Simulation summary

[r2SCAN+rVV10] 4H-InN: E_form = -0.14 eV atom⁻¹ [measured: InN (wurtzite, P63mc): formation enthalpy -4.6 kcal/mol (298 K)]
[r2SCAN] V5B6 in Cmmm: E_form = -0.89 eV atom⁻¹
[r2SCAN] HfPt in P63/mmc: E_form = -0.98 eV atom⁻¹ [measured: HfPt (phase not stated): formation enthalpy -226.7 kJ/mol (crystal structure not reported)]
[r2SCAN] BeSe in Pmmn: E_form = -0.90 eV atom⁻¹
[r2SCAN] Ta11TcGe24 in C222: E_form = -0.18 eV atom⁻¹
[HSE06+D3] W2SbAs3S4 in Pc: E_form = -0.48 eV atom⁻¹
[r2SCAN] antifluorite Be2Si: E_form = 0.25 eV atom⁻¹
[r2SCAN] Mg2CdS3 in P3m1: E_form = -1.35 eV atom⁻¹
[r2SCAN+U] NaCaMg4Cr4Si5O20(AsO4) in I-4c2: E_form = -2.79 eV atom⁻¹
[PBEsol] Ti7In2Ga2B8 in Pmn21: E_form = -0.82 eV atom⁻¹
[r2SCAN+U] Li2NiCoO4 in P-1: E_form = -1.60 eV atom⁻¹
[HSE06] KBiO2 in C2/c: E_form = -1.32 eV atom⁻¹
[r2SCAN] Sc2S3 in Fddd: E_form = -2.20 eV atom⁻¹ [measured: formation enthalpy -1171.5 kJ/mol (298 K)]
[r2SCAN] Ti31S32 in Cm: E_form = -1.64 eV atom⁻¹
[r2SCAN+rVV10] In4SiTe3Se in Pa-3: E_form = -0.38 eV atom⁻¹
[r2SCAN] Ti39N41 in P-3m1: E_form = -1.87 eV atom⁻¹